{"compound": "K₂Mg₂PSb", "space_group": "P4mm", "method": "TASK", "remark": "doubtful", "directional harmonic mean hole mass ⟨1/m_h*⟩⁻¹ [mₑ]": 0.707}
{"compound": "AlZn₃", "space_group": "P1̄", "method": "GGA-PBEsol", "a [angstrom]": 2.904, "lattice parameter b [angstrom]": 4.615, "lattice constant c [angstrom]": 4.704, "density [g/cm^3]": 6.257, "avg. NN distance r_NN [angstrom]": 2.628, "mean Al–neighbor distance (12 nearest neighbors) [angstrom]": 2.762}